First-principles data

Al2CoAc2O7 (space group #113) | r2SCAN+U | magnetic moment 0.0 μ_B/atom